{"compound": "cubic perovskite PbTiO3", "method": "MS2", "energy of formation [eV per atom]": -2.3, "measured": "PbTiO3 (P4mm): formation enthalpy = -1195 kJ/mol (298 K)"}
{"compound": "CoNi2RuSi4", "space_group": "Pm", "system": "at 6 GPa", "method": "DFT (r2SCAN)", "net moment [μB per atom]": 0.1}